In4GaAsBi4 (space group Imm2)
functional: PET-OMat-S (machine-learned potential)
remark: metallic, and in good metals electrons carry most of the heat; the lattice part leaves out scattering by electrons, so may be too high
lowest optical phonon frequency at Γ (imaginary shown as negative): 14.28 1/cm
orientation-averaged phonon thermal conductivity at room temperature: 2.827 W/(m K)
isotopically pure lattice thermal conductivity κ$_{pure}$ at room temperature, averaged over x, y and z: 2.830 W/(m K)

Ni$_{2}$Pt$_{2}$Al (space group C2/m, No. 12)
functional: r²SCAN
lowest optical phonon frequency at Γ (imaginary shown as negative): 110.7 1/cm